DFT results

## alpha-alumina [R$\bar{3}$c], Mg$_{\mathrm{Al}}$–Vac$_{\mathrm{Al}}$, charge -1, spin 1/2, about C1 symmetry, nucleus: Al with 6 O at 1.82 to 2.03 Å, 1.86 Å from the atom with the most spin
HSE results
remark: the ground state is unsure
e²qQ/h of ²⁷Al: -1.86 MHz
η: 0.52
spin density integrated over the atom's Voronoi cell: -0.004 electrons
atomic s spin population ρ$_{s}$ (PAW sphere): -0.002 electrons
p contribution to the site's PAW-sphere spin magnetisation: -0.004 electrons

## w-aluminum nitride, As$_{\mathrm{Al}}$ defect, charge -1, spin 1/2, about Cs symmetry, nucleus: Al with 4 N at 1.87 to 1.88 Å, 3.2 Å from the atom with the most spin, mean of 2 alike
DD-PBE0 on HSE06 geometries results
remark: this charge is never the stable one
e²qQ/h of ²⁷Al: 2.82 MHz
spin density integrated over the atom's Voronoi cell: 0.003 electrons